Calculated properties

Task: estimate the r2SCAN result for LiMn₂CuAs₂ (space group #137).
Answer: conduction-band effective mass 1.23 m0

Task: estimate the r²SCAN, without spin-orbit coupling result for ZrCl₂ (space group #194).
Answer: conduction-band effective mass 0.72 m0

Task: estimate the r2SCAN result for SrS₂ (space group #140).
Answer: conduction-band effective mass 0.57 m0

Q: What does r2SCAN give for CaMg₄O₅ (space group #166)?
A: The conduction-band effective mass is 1.04 m0.

Q: What does r2SCAN give for NaYO2 (space group P63/mmc)?
A: The conduction-band effective mass is 0.47 m0.

Task: estimate the r2SCAN result for Mg₃P₂ (space group #164).
Answer: conduction-band effective mass 0.35 m0

Q: What does r2SCAN give for InSnSeCl (space group #31)?
A: The conduction-band effective mass is 0.22 m0.

Q: What does r2SCAN give for titanite-type CaGe₂O₅ (space group #15)?
A: The conduction-band effective mass is 0.36 m0.